Simulation summary

Q: What does r2SCAN molecular dynamics give for one impact of a neutral 4 eV Xe atom on bare Pt(111) (incident at 45° from the normal, on a line that passes 0.89 Å from Pt at the top and 1.11 Å from Pt at the top, slab at 0 K, at the moment of the greatest force on the projectile) (remark: one trajectory, not a mean)?
A: The force on the projectile is 8.2 eV/Å, the distance from the projectile to the nearest Pt atom is 2.25 Å, the depth of the projectile (below the host's highest atom, negative above it) is -2.06 Å and the kinetic energy of the projectile is 1.64 eV.

Task: estimate the r2SCAN molecular dynamics result for one impact of a neutral 25 eV Ar atom on pristine MgO(100) (incident along the normal, aimed at a point 0.1 Å from the highest Mg atom, on a line that passes 0.10 Å from Mg at the top and 0.09 Å from O 2.1 Å below the top, slab at 0 K, at the moment of the greatest force on the projectile) (remark: one trajectory, not a mean).
Answer: force on the projectile 43.4 eV/Å, distance from the projectile to the nearest Mg atom 1.51 Å and depth of the projectile (below the host's highest atom, negative above it) -1.32 Å

Q: What does r2SCAN molecular dynamics give for one impact of a neutral 25 eV Kr atom on amorphous SiO₂ bearing F, in a rearranged configuration (normal incidence, impact line 0.56 Å from a F atom 1.4 Å below the top and 0.92 Å from a Si atom 2.3 Å below the top, slab at 0 K, at peak force on the projectile) (remark: one trajectory, not a mean; a learned potential made the glass)?
A: The force on the projectile is 17.1 eV/Å and the distance from the projectile to the nearest F atom is 1.84 Å.

Task: estimate the r2SCAN molecular dynamics result for one impact of a neutral 25 eV Xe atom on substrate-free graphene (incident along the normal, aimed at a point 0.1 Å from the highest C atom, on a line that passes 0.10 Å from C at the top and 1.36 Å from C at the top, slab at 0 K, at the moment of the greatest force on the projectile) (remark: one trajectory, not a mean).
Answer: force on the projectile 16.8 eV/Å, distance from the projectile to the nearest C atom 2.15 Å, depth of the projectile (below the host's highest atom, negative above it) -1.50 Å and kinetic energy of the projectile 11.32 eV

Q: What does r2SCAN molecular dynamics give for one impact of a neutral 25 eV O atom on adsorbate-free W(110) (0 K slab, normal-incidence trajectory whose line lies 0.87 Å from one W at the top and 0.84 Å from another W 2.1 Å under the top, taken at the projectile's force maximum) (remark: one trajectory, not a mean)?
A: The force on the projectile is 89.3 eV/Å, the distance from the projectile to the nearest W atom is 1.26 Å, the depth of the projectile (below the host's highest atom, negative above it) is -0.80 Å and the kinetic energy of the projectile is 13.88 eV.

Task: estimate the r2SCAN molecular dynamics result for one impact of a neutral 50 eV Ar atom on Si(100)-(2×1), with one H on each dimer atom (incident at 55° from the normal, on a line that passes 1.74 Å from H 1.4 Å above the top and 0.54 Å from H 1.4 Å above the top, slab at 0 K, at the moment of the greatest force on the projectile) (remark: one trajectory, not a mean).
Answer: force on the projectile 27.5 eV/Å, distance from the projectile to the nearest Si atom 1.59 Å, depth of the projectile (below the host's highest atom, negative above it) -1.16 Å and kinetic energy of the projectile 32.47 eV

Q: What does r2SCAN molecular dynamics give for one impact of a neutral 25 eV Ar atom on Cl/Cu(111) with 9.1 Cl per nm² added to the bare surface (0° incidence, aim 0.1 Å from the highest Cu atom, line of flight 1.83 Å from Cl at +1.6 Å and 1.97 Å from Cl at +1.6 Å relative to the top, T_slab = 0 K, at the peak of the force on the projectile) (remark: one trajectory, not a mean)?
A: The force on the projectile is 26.0 eV/Å and the kinetic energy of the projectile is 1.65 eV.

Task: estimate the r2SCAN molecular dynamics result for one impact of a neutral 50 eV Ar atom on bare Si0.5Ge0.5(100), with buckled dimers (p(2×2)) (incident along the normal, aimed at a point 0.1 Å from the highest atom, which is Ge, on a line that passes 0.09 Å from Ge at the top and 1.84 Å from Ge 1.7 Å below the top, slab at 0 K, at the moment of the greatest force on the projectile) (remark: one trajectory, not a mean).
Answer: force on the projectile 125.3 eV/Å, distance from the projectile to the nearest Ge atom 1.31 Å and kinetic energy of the projectile 10.46 eV